B₂Co₂Y (I4/mmm) by r²SCAN, for the best-conducting or the mean polarisation (remark: above a zero of ε1 at 0.91 eV that is too damped to count) => energy of the lowest plasmon for the best-conducting or the mean polarisation 14.41 eV
GeLi₂Mg (Fm3̄m) by r²SCAN, for the best-conducting or the mean polarisation => energy of the lowest plasmon for the best-conducting or the mean polarisation 1.12 eV
CLu₂Sn (P6₃/mmc), wavelength: 633, thickness: 10 by PBEsol, for the best-conducting or the mean polarisation => energy of the lowest plasmon for the best-conducting or the mean polarisation 15.65 eV
ThAl2 (P63/mmc), wavelength: 200, thickness: 10 by r²SCAN, for the best-conducting or the mean polarisation => energy of the lowest plasmon for the best-conducting or the mean polarisation 14.59 eV
beta-Si₂Sr (I4₁/amd) by r²SCAN, for the best-conducting or the mean polarisation => energy of the lowest plasmon for the best-conducting or the mean polarisation 13.89 eV
InLi₂Mg₂ (R3̄m) by r²SCAN, for the best-conducting or the mean polarisation => energy of the lowest plasmon for the best-conducting or the mean polarisation 11.15 eV
PtSr₂ (R3̄m) by r²SCAN, for the best-conducting or the mean polarisation => energy of the lowest plasmon for the best-conducting or the mean polarisation 5.62 eV
SbTeThY (P4/mmm) by r²SCAN, for the best-conducting or the mean polarisation => energy of the lowest plasmon for the best-conducting or the mean polarisation 15.52 eV